First-principles data

Compound	Functional	Remark	Upper bound on the rate constant as log10(k/s⁻¹), 300 °C, 100 Pa N2
gas-phase reaction CH2CCHCHCHCCH → CH2CCCHCHCCH + H	a collision-limit estimate on PBE0-D3(BJ) with Lindemann falloff	not checked against measurements	-13.8